Q: What does DFT (r2SCAN) give for Mo10B5C [P2] (close pair)?
A: The shortest distance between the two C atoms is 3.566 Å.

Q: What does DFT (r2SCAN) give for monoclinic Mg12CSe11 [Cc, #9] (pair in the middle configuration)?
A: The shortest distance between the two C atoms is 5.861 Å.

Task: estimate the DFT (r2SCAN) result for monoclinic Hf15B3C2N10 [C2/m, #12] (small pair separation).
Answer: shortest distance between the two C atoms 3.243 Å

Q: What does DFT (r2SCAN) give for Mg12B23C [C2] (middle pair)?
A: The shortest distance between the two C atoms is 2.959 Å.